Computed values

Q: What does PBEsol give for the (010) surface of Pb5SnS6 [C2/m] (6.2 Å film) (remark: doubtful)?
A: The work function Φ is 3.8 eV.

Task: estimate the r2SCAN+rVV10 result for the (110) surface of SrCoTeO5 [C2/c] (10.4 Å film).
Answer: max. atomic spin moment ms 2.516 μ_B

Task: estimate the r²SCAN result for the Bi3AsSe2 (010) surface [C2/c, monoclinic] (film thickness 6.9 Å).
Answer: work function Φ 4.2 eV

Q: What does r²SCAN give for a neutral Sr antisite on the Ti site in Sr3TaTi2O9 [P-3m1, trigonal] (45-atom cell, chemical potentials of the pure elements) (remark: doubtful)?
A: The E_form is 3.8 eV.

Task: estimate the PBEsol+DMFT result for a neutral Ti vacancy in TiCo7 [Fm-3m, cubic] (periodic cell with 32 atoms).
Answer: highest long-lived on-site d-electron moment in the paramagnetic (PM) phase 0.747 μ_B and instantaneous d-shell moment (maximum over sites) 1.622 μ_B

Q: What does HSE06 give for Ti4TaNbP2 [Amm2, orthorhombic]?
A: The calculated VBM–CBM gap is 0.0 eV.

Q: What does PBEsol+DMFT give for a Si-for-Ge substitution in Fe2AlGe [Fm-3m, cubic] (substitution level 1/8)?
A: The highest long-lived on-site d-electron moment in the paramagnetic (PM) phase is 0.259 μ_B and the instantaneous d-shell moment (maximum over sites) is 1.637 μ_B.

Task: estimate the MACE-MPA-0 (machine-learned potential) result for Cd substituting for Mg (next to 4 Mg and 4 Zr) in Mg2ZrRh [F-43m] (1 in 16).
Answer: ΔE_sub -0.2 eV

Task: estimate the PBEsol result for a (111) film of VPd3 (≈11-Å-thick layer).
Answer: N(E) within ~0.2 eV of EF 1.070 states/eV per atom, spin polarization near the Fermi level 64.28 % and max. atomic spin moment ms 1.567 μ_B

Task: estimate the GAM result for the Ga2Al3As3Sb2 (100) surface [I-4m2, tetragonal] (film thickness 8.3 Å) (remark: doubtful: it includes the strain energy of another functional's geometry).
Answer: γ_surf 0.5 J m-2

Task: estimate the HSE06 result for the (010) surface of SrPb4Se5 [Immm] (12.2 Å film).
Answer: calculated Eg (direct) 1.714 eV

Q: What does HSE06 give for the Y4Ag2ZnAl (10-10) surface [R-3m, rhombohedral] (film thickness 4.4 Å)?
A: The work function Φ is 3.2 eV.

Task: estimate the r²SCAN result for the Nb2W2Mo (010) surface [Fmm2, orthorhombic] (film thickness 6.8 Å).
Answer: N(E) within ~0.2 eV of EF 0.957 states/eV per atom

Task: estimate the HSE06 result for a neutral Ca vacancy in Ca2Ni3P4 [P-4m2, tetragonal] (36-atom cell, chemical potentials of the pure elements) (remark: doubtful: it includes the strain energy of another functional's geometry).
Answer: E_form 4.0 eV

Task: estimate the r²SCAN result for a Br-for-S substitution (site 5 of 5) in Zr4S5SeTe2 [Pm, monoclinic] (substitution level 1/15).
Answer: N(E) within ~0.4 eV of EF 0.286 states/eV per atom

Q: What does SOGGA give for a neutral Rh antisite on the Ta site (next to 6 Pt, 2 Rh and 4 Ta) in Ta6RhPt5 [Immm, orthorhombic] (36-atom cell, chemical potentials of the pure elements) (remark: doubtful: it includes the strain energy of another functional's geometry)?
A: The E_form is 0.4 eV.